At the transition-state theory on r2SCAN+rVV10 level, the reaction O-H* + MoOCl4 → O-MoOCl3* + HCl at a full inhibitor layer of butylphosphonic acid (bound by BuPO3H2 + OH* → PC4H10O3* + H2O; 5.4 per nm²) on a-Al2O3 slab with 7.2 surface OH per nm² (supercell area 1.11 nm², p_gas = 10 Pa) (remark: not checked against measurements; from a constrained structure, not a true saddle; one patch of a glass that a learned potential made; the reference layer relaxed to a lower form; the slab has a lower form; with estimated vibrations) shows a log10 of the prefactor of the reaction from the adsorbed state in s⁻¹ (400 °C) of 12.3 and a log10 of the rate constant of the reaction from the adsorbed state in s⁻¹ (400 °C) of -54.1. According to r2SCAN+rVV10//rev-vdW-DF2, an adlayer of CO on Ni/Si-terminated NiSi(111) (1.16 nm² cell) (remark: not checked against measurements; a forced packing, past saturation) has a mean adsorption energy per adsorbate (negative if bound) (11.2 per nm²) of -0.85 eV. At the rev-vdW-DF2 level, the reaction Ru(acac)* + O* → Ru(CH3C(O)CHC(CH2)O)* + OH* on Ru(10-15) (acac: acetylacetonate) (remark: this method missed its lab check) shows an activation barrier from the separately adsorbed reactants of 1.39 eV. At the HSE06 level, Pt(i) in beta-Si3N4 (P63/m) (charge -1, spin 1/2, about C3h symmetry, nucleus: Si with 4 N at 1.76 to 1.78 Å, 2.58 Å from the atom with the most spin, mean of 3 alike) (remark: this charge is never the stable one; the isotropic part lacks core polarization) shows an isotropic ²⁹Si hyperfine coupling a of 6.38 MHz and an axial ²⁹Si hyperfine coupling b (A∥ = a + 2b) of -2.78 MHz. According to HSE06, an O vacancy with added S near the interface of amorphous Al2O3 on amorphous InGaZn4O7 (0.2 Å into the amorphous Al2O3 from interface 1) (remark: one site in one model; a nearby site is lower; a lower state of another sort isn't counted; a lower structure may be missing; not checked against measurements) has a binding energy (positive if bound) relative to a free S atom (charge +2 before and after) of 2.29 eV, a binding energy (positive if bound) relative to a free S atom (Fermi level at mid-gap of amorphous InGaZn4O7) of 2.29 eV and a binding energy (positive if bound) relative to a free S atom (Fermi level at the CBM of amorphous InGaZn4O7) of 4.40 eV. At the rev-vdW-DF2 on r2SCAN+rVV10 geometries level, the reaction In-O + H2O → In-OH + H-O of one molecule with one In-O bond in amorphous InGaZnO4 (at one 2.19 Å bond picked as typical, with the attacked In bonded to 6 O, and the leaving O to 4 In at angles of 108°, 112° and 139° to the bond) (remark: the same calculation in r2SCAN+rVV10 missed its lab check on reaction energies; a learned potential made the glass; other bonds change too; the search is unsure in glasses with a metal; the attacked bond doesn't fully break) shows a reaction energy (from the free gas and the empty glass, negative if favourable) of 0.85 eV. At the HSE06 on r2SCAN geometries level, an O atom (bonded to 2 Ga and 2 Zn; to 2 Ga and 1 Zn without the defect; 2.82 Å from the defect) at an O vacancy (charge +2; the missing O was bonded to 1 Ga and 3 Zn; nearest metals Zn at 2.0 Å, Zn at 2.3 Å, Zn at 2.5 Å, Ga at 3.2 Å and Ga at 3.2 Å) in amorphous oxide of Ga and Zn in the atomic ratio 1:1 (remark: such values missed their lab check; a learned potential made the glass; includes a lasting rearrangement of the glass) shows a quadrupole coupling C_Q of ¹⁷O of -3.83 MHz. At the PBEsol + Landauer transport level, interstitial oxygen in the asymmetric Σ17 (1 -5 5)/(-7 -1 1) boundary with 61.9° misorientation in fluorite-structured CoSi2 (site ranked 3 of 77 by stability with a machine-learned interatomic potential (1 = most stable), 0.99 solute atoms/nm²) (remark: the same calculation in r2SCAN missed its lab check on pure metals' clean boundaries; may depend on the cell's size; may not be converged) shows a specific resistance added to the clean boundary's of -0.32 fΩ m², a specific resistance of 2.53 fΩ m², a mean electron reflection probability (incident from the (1 -5 5) grain) of 67.2 %, a mean electron reflection probability (incident from the (-7 -1 1) grain) of 66.9 % and a Landauer conductance per area of 0.2647 ×10¹⁵ S/m². At the r2SCAN level, tellurium-doped HfO2 in the polar Pca2_1 phase, Te on 6.25% of cation sites (zero stress, single Hf30Te2O64 SQS, single domain, axis 1 ∥ long axis, axis 3 ∥ P (fluorite reference)) (remark: not checked against measurements) shows an elastic constant C44 of 95 GPa, an elastic constant C55 of 91 GPa and an elastic constant C66 of 127 GPa. According to transition-state theory on r2SCAN+rVV10, the reaction O-H* + SiH2(NEt2)2 → O-SiH(NEt2)2* + H2 (SiH2(NEt2)2 = bis(diethylamino)silane) on a-SiO2 slab with 4.1 surface OH per nm² (supercell area 1.45 nm², p_gas = 10 Pa) (remark: this method missed its lab check on sticking probabilities; one patch of a glass that a learned potential made; the adsorbed and transition states count from slightly different forms of the surface; the slab has a lower form; with estimated vibrations) has a log10 of the net rate per site in s⁻¹, ignoring competing reactions (150 °C) of -7.3, a log10 of the net rate per site in s⁻¹, ignoring competing reactions (250 °C) of -6.7, a log10 of the net rate per site in s⁻¹, ignoring competing reactions (350 °C) of -6.3 and a log10 of the net rate per site in s⁻¹, ignoring competing reactions (450 °C) of -6.0. At the PBEsol ΔSCF on r2SCAN+rVV10 geometries level, a surface Si atom (bonded to H and 2 Si, and to Cl of the adsorbate; 1.5 Å below the adsorbate-free surface's top heavy atom) beside reacted Cl2 (split into 2 × Cl (on Si)) on (OH + H)/Si(100)-(2×1) (one pair per dimer, all OH on one side of the row) (surface coverage 0.85 nm⁻²) (remark: other products may be lower) shows a core-level Si 2p3/2 binding energy (from the vacuum level of the adsorbate-free surface, calibrated to one measured line) of 104.72 eV and a core-level Si 2p3/2 binding-energy shift (relative to the substrate's own line) of 1.01 eV. According to optB88-vdW//rev-vdW-DF2, the reaction MoO2Cl2(g) + 3/2 HCHO(g) → Mo(s) + 3/2 CO2(g) + 2 HCl(g) + 1/2 H2O(g) (remark: this method missed its lab check, putting depositions too far uphill) has an electronic reaction energy of 0.25 eV, a reaction free energy with each gas at 1 bar (200 °C) of -0.56 eV, a reaction free energy with each gas at 1 bar (300 °C) of -0.72 eV and a reaction free energy with each gas at 1 bar (400 °C) of -0.88 eV.